Computed values

1. Si0.5Ge0.5(100)-(2×1), with one H on each dimer atom, etch step (*Ge)(*GeH)(*Si)SiH + HF(g) → (*Ge)(*GeH)(*Si)SiF + H2(g) (HF replacing H), at a site where one Si atom starts bonded to H at 1.49, Si at 2.36, Ge at 2.40, Ge at 2.45 Å, 1.22 nm² cell: r2SCAN+rVV10 (remark: one random arrangement of the alloy) r(Si–F) for the newly formed bond, product 1.61 angstrom
2. rock-salt magnesium monoxide, point defect Va_O, charge 0, atom: Mg with 5 O at 2.09 to 2.11 Å, 2.1 Å from the defect: r²SCAN (remark: leaves out electrons in basins with no nucleus) ground-state Bader charge of Mg 1.63 e, Mg Bader charge variation ΔQ with respect to the perfect lattice -0.04 e